{"formula": "Ta2Al2GeSi", "sg": "Amm2", "case": "(110) slab", "xc": "r2SCAN meta-GGA", "WF [eV]": 4.30}
{"formula": "HfNb2C3", "sg": "Immm", "case": "(103) slab", "xc": "r2SCAN meta-GGA", "WF [eV]": 3.44}
{"formula": "Li3Mg3SbAs2", "sg": "Imm2", "xc": "HSE06 hybrid DFT", "computed band-gap energy [eV]": 1.68}
{"formula": "LuCoSi", "sg": "Pnma", "case": "(201) slab", "xc": "r2SCAN meta-GGA", "WF [eV]": 3.78}
{"formula": "Be7Al2C2N4", "sg": "R-3c", "case": "(10-11) surface", "xc": "r2SCAN meta-GGA", "remark": "may be polar", "E_surf [J/m²]": 2.27}
{"formula": "NaMnSi2O6", "sg": "C2/c", "xc": "r2SCAN meta-GGA", "largest local moment [μ_B]": 3.27, "spontaneous magnetization [T]": 0.44, "energy gain of the FM state over the most stable alternative spin configuration [meV per magnetic atom]": 1}
{"formula": "Ba2Fe2O5", "sg": "Cccm", "xc": "r2SCAN+U", "volume [Å³ per atom]": 14.7}
{"formula": "BaSrGe", "sg": "Pnma", "xc": "r2SCAN meta-GGA", "shear modulus μ [GPa]": 16, "modulus of elasticity in tension [GPa]": 41}
{"formula": "Mn2TiO6", "sg": "Pnnm", "xc": "r2SCAN meta-GGA", "net magnetic moment μ [μB/atom]": 0.00}
{"formula": "lime (CaO)", "xc": "a search for surface states (r2SCAN)", "computed extent of unoccupied surface states into the band gap [eV]": 0.57, "computed intrusion of filled surface bands into the bulk gap [eV]": 0.13, "computed energy range of the band gap covered by surface states [eV]": 0.70}
{"formula": "CdNiPt3O8", "sg": "R-3m", "xc": "r2SCAN+U", "computed band-gap energy [eV]": 1.99}
{"formula": "ScSbS3", "sg": "R-3", "case": "neutral S vacancy, S-rich", "xc": "r2SCAN+rVV10", "energy of formation [eV]": 2.63}
{"formula": "Ba2Nb2O7", "sg": "Imma", "case": "(110) slab", "xc": "r2SCAN+rVV10", "E_surf [J/m²]": 0.85}
{"formula": "NaGe3P3", "sg": "Pnma", "xc": "r2SCAN+rVV10", "net magnetic moment μ [μB/atom]": 0.00}
{"formula": "Mg15OsBr6Cl26", "sg": "C2/m", "xc": "r2SCAN+rVV10", "net magnetic moment μ [μB/atom]": 0.00}
{"formula": "CaZn4S5", "sg": "P213", "xc": "r2SCAN+rVV10", "volume [Å³ per atom]": 20.0}
{"formula": "Sc2TeS2", "sg": "R-3m", "case": "elements: metals", "xc": "r2SCAN meta-GGA", "formation energy of the most stable exchange antisite pair [eV]": 6.64}
{"formula": "crednerite (CuMnO2)", "case": "(100) slab, on: cation", "xc": "r2SCAN+U", "H2O adsorption energy at a metal or metalloid cation site [eV]": -0.45, "NH3 adsorption energy at a metal or metalloid cation site [eV]": -0.61, "adsorption energy difference (H2O minus NH3) at a metal or metalloid cation site [eV]": 0.16}
{"formula": "NaNb6O5(BO3)2", "sg": "P-3m1", "xc": "r2SCAN meta-GGA", "computed band-gap energy [eV]": 0.00}
{"formula": "Co3Ni2Pt", "sg": "C2", "case": "(001) slab, slab: large", "xc": "r2SCAN meta-GGA", "E_ads(O) from r2SCAN [eV]": 0.76}
{"formula": "Hf4Ir2Pd2Sn2SbAs", "sg": "C2", "xc": "r2SCAN meta-GGA", "volume [Å³ per atom]": 20.5}
{"formula": "CaY6Mn5O18", "sg": "P21", "xc": "r2SCAN+U", "modulus of elasticity in tension [GPa]": 182}
{"formula": "Bi10Cu11Sb2S23", "sg": "Pm", "case": "(001) slab", "xc": "the study of adsorption in HSE06+D4 (starting from r2SCAN's structures)", "ΔE_S* (HSE06+D4) [eV]": -0.56}
{"formula": "BaCu2GeSe2S2", "sg": "Ama2", "xc": "r2SCAN meta-GGA", "computed lowest direct bandgap [eV]": 1.48}
{"formula": "In2GaN3", "sg": "Cc", "xc": "r2SCAN meta-GGA", "shear modulus μ [GPa]": 70, "modulus of elasticity in tension [GPa]": 182}
{"formula": "Al8C3N4", "sg": "R-3m", "xc": "r2SCAN meta-GGA", "density [g/cm^3]": 3.10, "energy relative to the most stable decomposition products [meV atom⁻¹]": 116, "cohesive energy per atom [eV per atom]": 5.57, "N(EF) [per eV per atom]": 0.09, "measured": "density = 3.05 g/cm³"}
{"formula": "MgIn2SnAs4", "sg": "I-4", "xc": "r2SCAN+rVV10", "density [g/cm^3]": 5.04, "energy relative to the most stable decomposition products [meV atom⁻¹]": 4, "cohesive energy per atom [eV per atom]": 3.22}
{"formula": "NaLiBi2Se4", "sg": "R3m", "xc": "G0W0 with spin-orbit coupling", "computed band-gap energy [eV]": 0.68}
{"formula": "Ca4TiSn3O12", "sg": "R-3", "xc": "r2SCAN meta-GGA", "ΔEf [eV per atom]": -2.70}
{"formula": "Y12Nb3MoO27N", "sg": "P1", "case": "(011) slab", "xc": "r2SCAN meta-GGA", "E_surf [J/m²]": 0.91}
{"formula": "Li2MgO2", "sg": "P63/mmc", "xc": "r2SCAN+rVV10", "shear modulus μ [GPa]": 65, "modulus of elasticity in tension [GPa]": 160}
{"formula": "Pd3PtInAl", "sg": "Pmn21", "case": "(120) surface", "xc": "RPBE", "remark": "on (120), C next to Pt, O to Al and Pd", "dissociative adsorption barrier of gas-phase CO2 (RPBE) [eV]": 0.51, "ETS for CO2 dissociation in RPBE [eV]": 0.51}